Calculated properties

We ran r2SCAN+rVV10 on an isolated slab with 8 metal-atom layers built from bulk P42/nmc Hf₀.₅Zr₀.₅O₂ in the (112) orientation (alternating Hf/Zr planes, 2 Cl substituting for each of 1 O per 37 Å² per side, indexed to a 3.6 × 3.6 × 5.2 Å cell) (remark: not checked against measurements; it may have no barrier to the lower form; only metastable) and found that its magnitude of the in-plane cation–anion polar displacement at the film center is 0.024 Å and its magnitude of the cation off-centring relative to the anions, perpendicular to the surface, at the centre of the film is 0.003 Å.